DFT results

Formula  Space group  Functional  Interband contribution to ε_2 at 0.5 eV  Interband contribution to ε_2 at 0.75 eV  Interband contribution to ε_2 at 1 eV  Interband contribution to ε_2 at 1.25 eV  Interband contribution to ε_2 at 1.5 eV  Interband contribution to ε_2 at 2 eV
orthorhombic VMoP  Pnma  DFT (r2SCAN)  106  68  59  45  35  30